First-principles data

| Crystal | Case | Functional | Remark | Mean O-Si ICOHP (added O bonded to 2 Si, with at least one of those over 0.6 Å above it) [eV] | Mean O-Si bond order ICOBI (added O bonded to 2 Si, with at least one of those over 0.6 Å above it) |
|---|---|---|---|---|---|
| initially bare Si0.5Ge0.5(100), with buckled dimers (p(2×2)), after adsorbing 6.5 O per nm² | 1.23 nm² cell | r2SCAN+rVV10 | a rebuilt layer, which a real surface needn't reach; from a provisional projection; one random arrangement of the alloy | -8.46 | 0.74 |